MACE-MPA-0 (machine-learned potential) gives Cd2Hg2STe3 in Pmmm a formation enthalpy of -0.2 eV/atom.
PBEsol predicts that Zr3MoSe6 in R-3 has a formation enthalpy of -1.2 eV/atom.
MS-B86bl gives PdAu4Ag in F-43m (remark: doubtful: it includes the strain energy of another functional's geometry) a formation enthalpy of 0.1 eV/atom.
vdW-DF-cx predicts that Ag4HfSc5 in P4/mmm (remark: doubtful: it includes the strain energy of another functional's geometry) has a formation enthalpy of -0.2 eV/atom.
r2SCAN predicts that BaIrRhO6 in P-31c has a formation enthalpy of -1.4 eV/atom.
r2SCAN predicts that PbTi5 in Cmmm has a formation enthalpy of -0.1 eV/atom.
r2SCAN predicts that Cu2Y2Li in P4/mbm has a formation enthalpy of -0.2 eV/atom.
r2SCAN predicts that Al2Mg3P4 in C2/c has a formation enthalpy of -0.7 eV/atom.
PET-MAD-S 1.6 (machine-learned potential) predicts that TaRb2FrTe4 in P-42m (P222 atomic arrangement with 67% mixed pairs) has a formation enthalpy of -1.0 eV/atom.
r2SCAN gives W5P4 in I4/m a formation enthalpy of -0.3 eV/atom.
SCAN predicts that CaNa2Ge in Fm-3m (remark: doubtful: it includes the strain energy of another functional's geometry) has a formation enthalpy of -0.1 eV/atom.
r2SCAN+D3(BJ) gives Sb2TeSe2 in C2/m a formation enthalpy of -0.2 eV/atom.
vdW-DF-C09 gives In2CuAu3Sn3 in P3m1 a formation enthalpy of 0.0 eV/atom.
BEEF-vdW gives InIr3B in R-3m (remark: doubtful: it includes the strain energy of another functional's geometry) a formation enthalpy of -0.1 eV/atom.
PBEsol gives Ni9Mn2Hf in I4/mmm (I4/mmm atomic arrangement with 67% mixed pairs) a formation enthalpy of -0.2 eV/atom.
MACE-MPA-0 (machine-learned potential) gives ZnBiSbO in P4/nmm a formation enthalpy of -0.5 eV/atom.
PBEsol gives Rh5Zr in Cmmm a formation enthalpy of -0.4 eV/atom.
LDA gives weberite-type NbLa3O7 in Pnma (remark: doubtful: it includes the strain energy of another functional's geometry) a formation enthalpy of -3.7 eV/atom.
r2SCAN gives TiNb4C3 in P63/mmc a formation enthalpy of -0.6 eV/atom.
r2SCAN+rVV10 predicts that SnSSe in Pm has a formation enthalpy of -0.5 eV/atom.
HSE06 predicts that Ni5Co2Ag4 in Cm (remark: doubtful: it includes the strain energy of another functional's geometry) has a formation enthalpy of 0.2 eV/atom.
mBEEF predicts that GaCuS2 in R-3m (remark: doubtful: it includes the strain energy of another functional's geometry) has a formation enthalpy of -0.4 eV/atom.
PBEsol gives Sc10FeRu in P-1 a formation enthalpy of -0.1 eV/atom.
LDA gives YSc2InN4 in P2/m (remark: doubtful: it includes the strain energy of another functional's geometry) a formation enthalpy of -1.6 eV/atom.
PET-OMat-S (machine-learned potential) predicts that Zn2Hg4PbCdTe8 in Cm has a formation enthalpy of -0.3 eV/atom.
MS2 predicts that Ga2F3 in C2/m (remark: doubtful: it includes the strain energy of another functional's geometry) has a formation enthalpy of -1.9 eV/atom.
vdW-DF2 gives Co7K4O16 in P21 a formation enthalpy of -1.4 eV/atom.
PET-OMat-S (machine-learned potential) predicts that AlPtSr in P213 has a formation enthalpy of -0.9 eV/atom.
PBEsol gives BeZnSeTe in I-4m2 a formation enthalpy of -0.5 eV/atom.
LDA gives Pt2CuAl in Cmmm a formation enthalpy of -0.7 eV/atom.
HSE06 predicts that Be2Si2P3Sb in C2 has a formation enthalpy of -0.3 eV/atom.
PBEsol predicts that HfGd2N2S2 in I4/mmm has a formation enthalpy of -1.9 eV/atom.